| crystal | case | method | remark | Hf 4f7/2 binding energy (referenced to the vacuum level of the adsorbate-free surface, calibrated to one measured line) [eV] |
|---|---|---|---|---|
| amorphous HfO2 with 6.7 F per nm² | surface Hf atom (bonded to 5 O and F, and to F of the adsorbate; 3.2 Å below the adsorbate-free surface's top heavy atom) beside reacted HF (split into F (on Hf) and H (on O)), coverage 0.84 per nm² | PBEsol ΔSCF on r²SCAN+rVV10 geometries | its lab check passed, but had no case like this; one small patch, and a learned potential made the glass; the surface is metastable, as it has a lower form; its calibration, in a metal, may not carry over; other products may be lower; less sure for a transition metal in a compound | 22.02 |